We ran DFT (PBE) on the (10-10) surface of BaNaP (P-62m, hexagonal) (20.4 Å thick layer) and found that its CBM depth below vacuum is 1.75 eV. When the (11-20) surface of Al2GaIn2P5 (R3m, rhombohedral) (4.0 Å thick layer) is calculated with DFT (PBEsol), the CBM depth below vacuum is 3.74 eV.